First-principles data

Q: What does r2SCAN+rVV10 give for methanesulfonic acid adsorbed on clean Cu(111) surface (0.88 nm² periodic slab model)?
A: The shortest distance from the molecule's O to the surface's Cu is 2.15 Å and the net Bader charge of the adsorbed molecule is -0.08 e.